Simulation summary

Fe2Rh5Ge (Pbam) / r2SCAN / NN Rh–Ge separation 2.47 Å / NN Fe–Rh separation 2.56 Å
Ca3Te2S (P-3m1) / r2SCAN+rVV10 / NN Ca–S separation 2.93 Å / NN Ca–Te separation 3.13 Å